Computed values

Within r2SCAN meta-GGA, the (121) surface plane of KNa2AuO2 in #72 is found to have a surface energy of 0.5 J/m².
Within r2SCAN meta-GGA, the (10-10) surface plane of Ba3Ca3IrGa2 in #189 is found to have a surface energy of 0.5 J/m².
The (101) surface of Li2CuGeS4 in I-42m was studied in r2SCAN meta-GGA, where its surface energy equals 0.3 J/m².
The (102) surface plane of Mg5Bi2Te2 in #137 was studied in r²SCAN+rVV10, where its surface energy equals 0.5 J/m².
Within r2SCAN meta-GGA, the (101) surface of Ni12P5 in I4/m (no spin) is found to have a surface energy of 1.4 J/m².
The (101) surface plane of Sc3HfCu8 in #123 was studied in r2SCAN meta-GGA, where its surface energy equals 1.7 J/m².
Within r²SCAN+rVV10, the (112) surface plane of Li2CdSnSe4 in #121 is found to have a surface energy of 0.7 J/m².
The (10-13) surface plane of WTeSe in #187 was studied in r²SCAN+rVV10 (remark: may be polar), where its surface energy equals 0.9 J/m².
The (10-1) surface plane of Y2AlSi in #11 was studied in DFT (PBEsol), where its surface energy equals 1.0 J/m².
Within r2SCAN meta-GGA, the (110) surface of Nb9O21(PO4) in C2 is found to have a surface energy of 0.9 J/m².
The (111) surface plane of CaBiO(PO4) in #14 was studied in r2SCAN meta-GGA, where its surface energy equals 0.7 J/m².
The (100) surface plane of TeSe4 in #9 was studied in r²SCAN+rVV10, where its surface energy equals 0.1 J/m².
Within r2SCAN meta-GGA, the (31-41) surface plane of SrVTeO6 in #149 (remark: may be polar) is found to have a surface energy of 0.6 J/m².
Within r²SCAN+rVV10, the (02-21) surface of KSr7Bi3Te3 in R3 is found to have a surface energy of 0.7 J/m².
The (100) surface plane of BiCu16Hg8Si7Te31I in #8 was studied in r2SCAN meta-GGA (remark: may be polar), where its surface energy equals 0.3 J/m².
The (110) surface plane of Ru2PtGa3 in #65 was studied in r2SCAN meta-GGA, where its surface energy equals 1.9 J/m².
The (010) surface plane of ZrPb in #63 was studied in r2SCAN meta-GGA, where its surface energy equals 0.7 J/m².
The (111) surface plane of MgTaIrZn in #216 was studied in r2SCAN meta-GGA (remark: may be polar), where its surface energy equals 2.0 J/m².
Within r2SCAN meta-GGA, the (20-21) surface plane of KAu4In6 in #187 is found to have a surface energy of 0.6 J/m².
The (0001) surface of Ti2Be17 in R-3m was studied in r²SCAN+rVV10, where its surface energy equals 2.7 J/m².
Within r2SCAN meta-GGA, the (101) surface of MnZrN2 in Pnma is found to have a surface energy of 1.6 J/m².
The (001) surface plane of Ba2MgTe3 in #62 was studied in r2SCAN meta-GGA, where its surface energy equals 0.3 J/m².
Within r2SCAN meta-GGA, the (0001) surface plane of NdBeB2ON3 in #159 (remark: may be polar) is found to have a surface energy of 1.2 J/m².
The (211) surface plane of HfZn2Al in #123 was studied in r2SCAN meta-GGA, where its surface energy equals 2.0 J/m².
Within r2SCAN meta-GGA, the (0001) surface of Hf4TlGaPbN2 in P3m1 is found to have a surface energy of 0.3 J/m².
The (10-10) surface plane of Mn3Fe3BP2 in #189 was studied in r2SCAN meta-GGA, where its surface energy equals 1.9 J/m².
Within r2SCAN meta-GGA, the (201) surface plane of BeCoAlO4 in #62 (spin-unpolarized) (remark: may be polar) is found to have a surface energy of 2.2 J/m².
Within r2SCAN meta-GGA, the (0001) surface plane of Nb3AsS6 in #182 is found to have a surface energy of 0.1 J/m².
The (10-17) surface of Sc3Mo8N16 in R-3m was studied in r2SCAN meta-GGA, where its surface energy equals 2.2 J/m².
The (011) surface plane of Ti3Fe3AlSb3 in #44 (spin-unpolarized) was studied in r2SCAN meta-GGA (remark: may be polar), where its surface energy equals 1.5 J/m².
The (103) surface plane of SbAsS3 in #62 was studied in r²SCAN+rVV10, where its surface energy equals 0.2 J/m².
Within r2SCAN meta-GGA, the (111) surface plane of ZrZnGa2 in #123 is found to have a surface energy of 1.3 J/m².